Simulation summary

TPSS predicts that CuMnO2 (space group P-1) (+2.4% biaxial strain in the (100) plane) has a net magnetization of 0.00 Bohr magnetons per atom.